DFT results

## CuZn2AlTe4 in I-42m
r2SCAN+rVV10 results
mean atomic volume: 27.6 A^3/atom

## InGa12AlN14 in R3
r2SCAN results
modulus of rigidity (G): 107 GPa
elastic modulus (E): 271 GPa

## Cs2Cd3Te4 in Ibam
r2SCAN+rVV10, without spin-orbit coupling results
electron effective mass: 0.22 m0

## Li4NiGa2 in R-3m
r2SCAN results
total magnetic moment per atom: 0.00 Bohr magnetons per atom

## AgAuGaAlTe4 in I-4
HSE06 results
theoretical Eg: 1.08 eV

## CaSnTe2 in Pm
HSE06 results
theoretical Eg: 0.56 eV

## Ti5N6 in C2/m
r2SCAN results
formation energy from the elements: -1.79 eV per atom

## NiTiTe3 in R-3
r2SCAN results
maximum local magnetic moment: 0.98 Bohr magnetons
μ_0M_s: 0.01 T
abs((N_↑ − N_↓)/(N_↑ + N_↓)) at EF: 55 %

## LiDy2Rh in Fm-3m, (111) surface
PBEsol results
surface energy: 1.08 J m-2

## LiTaN2(0001) in R-3m
r2SCAN+rVV10 results
IP: 3.30 eV

## RhTe2 in Pnma
r2SCAN, from the Fermi surface results
average plasma frequency ωp: 2.15 eV

## molybdenum trifluoride in R32
r2SCAN+U results
total magnetic moment per atom: 0.00 Bohr magnetons per atom

## NiAs-type vanadium phosphide
time-dependent r2SCAN results
position of the main maximum of −Im(1/ε) in TD-DFT: 21.9 eV

## Mo4O7F in P1
r2SCAN results
theoretical Eg: 0.00 eV

## NbVO3F in Cc
r2SCAN+U with the gap of HSE06, with independent particles results
film k at 193 nm: 0.96
thin-film refractive index (n) at λ = 193 nm: 2.28

## Tb2InGe2(100) in P4/mbm, alt. termination
r2SCAN results
surface energy: 0.87 J m-2

## ordered Ba0.5Sr0.5F2 in I41/amd
r2SCAN results
modulus of rigidity (G): 29 GPa
elastic modulus (E): 77 GPa

## Cu4TiSe4 in R3m
HSE06 results
mean atomic volume: 20.7 A^3/atom

## Zr8Ta3SbO26 in Pnc2, (001) surface
r2SCAN results
surface energy: 1.68 J m-2

## Cs4Zn7Sn6Sb10 in R3c
HSE06 results
formation energy from the elements: -0.28 eV per atom

## MoRu3Os4 in P-6m2
r2SCAN results
theoretical Eg: 0.00 eV

## K8Sr4Hg4BiSb3As4 in Pm
HSE06 with spin-orbit coupling results
conduction-band-edge spin splitting calculated with HSE06: 46 meV
HSE06+SOC band gap: 0.19 eV
spin splitting at the top of the valence band with the HSE06 hybrid functional: 32 meV
CBM k-linear spin-splitting strength (HSE06+SOC): 1.90 eV Å

## Fe3Co3Rh2 in P4/mmm, double counting: fixed, bands: r2scan, kelvin: 600
r2SCAN+DMFT at 600 K with a fixed double counting, paramagnetic, with an assumed rate for phonons results
electrical resistivity ρ of the paramagnetic phase at 600 K from DMFT: 69 μΩ cm
paramagnetic-state thermoelectric power at 600 K from dynamical mean-field theory: -1 uV/K

## KNiO2 in C2/m
r2SCAN+U results
bulk elastic modulus: 104 GPa